Simulation summary

DD-PBE0 on HSE06 geometries predicts that S_O–V_O in β-Ga2O3 (charge +1, spin 1/2, on the O site with 3 Ga at a mean 1.91 Å and the O site with 3 Ga at a mean 1.91 Å, about C1 symmetry, nucleus: Ga with 3 O at 1.85 to 1.89 Å, with the most spin) (remark: this charge is never the stable one) has a ⁶⁹Ga quadrupolar coupling constant CQ of 16.9 MHz and a Voronoi atomic spin population ρ of 0.400 electrons.
DD-PBE0 on HSE06 geometries gives Os on Ga's site in wurtzite GaN (space group P63mc) (charge 0, spin 1/2, about Cs symmetry, nucleus: Ga with 4 N at 1.95 to 1.96 Å, 3.19 Å from the atom with the most spin, mean of 2 alike) a ⁶⁹Ga quadrupolar coupling constant CQ of -3.11 MHz and a Voronoi atomic spin population ρ of 0.005 electrons.